First-principles data

- Pb₅S₂Se₂Te (space group R3m, #160): PET-OMat-S (machine-learned potential) formation energy -0.5 eV per atom
- MgZnS₂ (space group R3m, #160): r2SCAN meta-GGA formation energy -1.3 eV per atom
- NbMnFe (space group Imma, #74): r2SCAN meta-GGA (remark: doubtful: a missing or small moment may come from starting with too little spin, or none) formation energy 0.2 eV per atom
- YInSe₃ (space group P3m1, #156): mBEEF (remark: doubtful: it includes the strain energy of another functional's geometry) formation energy -1.3 eV per atom
- Hf₂NbCN₂ (space group I4mm, #107): MS2 (remark: doubtful: it includes the strain energy of another functional's geometry) formation energy -1.3 eV per atom
- Mo₂IrNi (space group P4/mmm, #123): r2SCAN meta-GGA formation energy -0.1 eV per atom
- InGa2AlAs4 (space group C2/m): DFT-LDA formation energy -0.1 eV per atom
- Ag₂In₂SeTe₃ (space group C2, #5): LAK (remark: doubtful: it includes the strain energy of another functional's geometry) formation energy -0.5 eV per atom